Zn6S5Se (10-10) in P31m, 11.4 Å thick film by GAM → calculated bandgap 2.74 eV
PdAg4Sn in C2/m, (010) surface, 8.5 Å film by HSE12s → calculated bandgap 0.00 eV